Calculated properties

Sb2SeSTe (Pm, No. 6) | r2SCAN+D4 | electron effective mass m* 0.44 m0
RbAlO2 (Pna21, No. 33) | r²SCAN | electron effective mass m* 0.39 m0
InGaSeTe (R3m, No. 160), sheet, 2-layer | r2SCAN+rVV10 | electron effective mass m* 0.14 m0
SbI3F8 (P-1, No. 2) | PBEsol+D3 | electron effective mass m* 2.88 m0